When a (11-20) slab of potassium titanium sulfide (KTiS2) (R3m) (3.5 Å slab) is calculated with DFT-LDA (remark: doubtful: it includes the strain energy of another functional's geometry), the surface energy is 0.49 J/m².
We ran DFT (PBEsol) on a neutral O vacancy (site 5 of 10) in HfWO5 (Pm) (28-atom cell) (remark: doubtful: the moment doesn't fit the electron count, so bands are partly filled on this k-mesh) and found that its calculated widest gap near the Fermi level is 1.329 eV and its calculated gap between filled and empty levels is 0.000 eV.